monoclinic zirconium oxide (P21/c), lanthanum–carbon complex (LaZr–CO), charge 0, spin 1/2, on the O site with 4 Zr at a mean 2.21 Å, about C1 symmetry, nucleus: Zr with 6 O at 2.02 to 2.39 Å and 1 C at 2.15 Å, 2.15 Å from the atom with the most spin by r²SCAN on HSE06 geometries (remark: the isotropic part lacks core polarization; in a test radical the isotropic part was over 25% off the all-electron value) -> axial hyperfine parameter b of ⁹¹Zr (defined by A∥ = a + 2b) -1.40 MHz
hafnium zirconate (Pc), strontium–nitrogen complex (SrHf–NO), polar orthorhombic phase, Hf and Zr in alternate (001) planes, charge +2, spin 1/2, on the O site with 2 Hf and 1 Zr at a mean 2.11 Å, about C1 symmetry, nucleus: Zr with 7 O at 2.05 to 2.44 Å, 3.3 Å from the atom with the most spin by DD-PBE0 on HSE06 geometries (remark: the isotropic part lacks core polarization) -> axial hyperfine parameter b of ⁹¹Zr (defined by A∥ = a + 2b) -2.11 MHz